Zn diffusion along the coincidence interface of Ru(0001) with O-terminated α-quartz SiO2(0001), near-coincidence 13:4 cell, rotated through 13.9°, SiO$_{2}$ layer under -0.9% and -0.9% in-plane strain; DFT (r2SCAN) (remark: this method missed its lab check; an idealized interface; metastable, as the host can rebuild around the defect); migration energy of the Zn interstitial or interstitialcy along [2$\bar{1}$$\bar{1}$0] 1.22 eV; migration energy of the Zn interstitial or interstitialcy along [01$\bar{1}$0] 1.22 eV